First-principles data

crystal, symmetry, system, theory, remark, result, experiment
Zr5Ga3O, P63/mcm, -, HSE06, -, density of electronic states g(E) within roughly 0.4 eV on either side of the Fermi level 0.425 states/eV per atom, -
trigonal LaInAl, #157, "Alᵢ×, 27-site supercell, all Δμ = 0 relative to the elemental phases", r2SCAN, doubtful: a reported test of magnetic order or of stability may not show what is said of it, defect formation enthalpy ΔHf -0.93 eV, -
Co3Al4, R-3m, "(10-11) surface, 6.8 Å film", PBEsol, -, magnetization M 0.13 μB per atom, -
tetragonal LuGe₂TaO₈, #82, "N_O (site 2 of 2), 1 of 16 replaced", PBEsol, -, total magnetization of the cell 1 μB; largest local magnetic moment (spin contribution) 0.560 μB, -
Co8NiPt2, Cm, -, HSE06, -, density of electronic states g(E) within roughly 0.4 eV on either side of the Fermi level 0.310 states/eV per atom; spin polarization ratio near the Fermi energy -32.01 %, -
orthorhombic vanadium dioxide, #61, -, PBEsol+DMFT, -, calculated band-gap energy 0.00 eV, VO2 (P21/c): band gap = 0.7 eV (300 K)
CdSnZn2O4, Pm, "neutral Zn vacancy (site 1 of 2), 32-atom cell", B1WC, doubtful: a label or description may not fit the structure that was computed, calculated largest spacing between adjacent energy levels near the Fermi level 1.202 eV; calculated electronic gap between occupied and empty levels 1.202 eV, -
trigonal Cr₃NbTi₂N₆, #156, "Vac_Cr× (site 2 of 3), 48-site supercell, all Δμ = 0 relative to the elemental phases", r2SCAN, "doubtful: the cells may differ in a second way, such as a distortion that only some of them made, so their differences needn't come from the stated change", defect formation enthalpy ΔHf 1.71 eV, -
SrBiO₃, -, "(11-20) film, thickness ≈ 12 Å, indices referred to the ordered cell", HSE06, -, EA 3.76 eV, -
monoclinic Pt₂Ni₃Si₂, #12, -, r2SCAN, -, Ni–neighbour distance averaged over the 12 closest atoms 2.592 Å, -
Sn4PtS10, P-3m1, "neutral Pt-on-Sn antisite (site 2 of 2), 45-atom cell", LDA, -, calculated largest spacing between adjacent energy levels near the Fermi level 0.745 eV; calculated electronic gap between occupied and empty levels 0.745 eV, -
cubic RbNa₂Bi (1 1 0), #225, 11.3 Å thick, HSE06, -, valence band maximum below the vacuum level 2.84 eV, -
tetragonal YAlSn₂, #123, "Vac_Sn×, cell size N_atoms = 32", HSE06, -, density of electronic states g(E) within roughly 0.4 eV on either side of the Fermi level 0.412 states/eV per atom, -
MgMnBi2S4Cl2, C2/m, -, r2SCAN+rVV10, not the ground state, largest local magnetic moment (spin contribution) 4.471 μB, -
tetragonal ZrTa₅Nb₄, #123, -, vdW-DF3-opt1, -, calculated band-gap energy 0.00 eV, -
Mg3HgTe4, P-43m, -, PBEsol, -, compression modulus 38 GPa, -